Formula; Space group; Theory; Formation energy from the elements [eV per atom]
cubic NaHgBi; No. 216; r2SCAN+rVV10; -0.2
YBiTe3; P21/m; r2SCAN+rVV10; -0.9